{"compound": "AuNiPt₄", "space_group": "P4/mmm, No. 123", "method": "HSE06 hybrid DFT", "magnetization M [μB per atom]": 0.34}